Computed values

DFT (PBEsol) predicts that the (110) surface of Ba3Mg4La in P4/mmm (8.8 Å film) has a density of states within about 0.2 eV of the Fermi energy of 1.288 states/eV per atom.
hybrid DFT (HSE06) gives AlCaNi(010) in Pbcm (slab thickness = 3.7 Å) a density of states within about 0.2 eV of the Fermi energy of 0.534 states/eV per atom.
DFT (r2SCAN) gives a thin (100)-oriented layer of PdTi (ca. 11 Å thick, outermost palladium exchanged for platinum) a density of states within about 0.2 eV of the Fermi energy of 0.980 states/eV per atom.
hybrid DFT (HSE06) gives a thin (100)-oriented layer of AuCaGa₂Pd (thickness t ≈ 8 Å (ordered-cell indices), Cd substitution at the outermost Au sites) a density of states within about 0.2 eV of the Fermi energy of 0.422 states/eV per atom.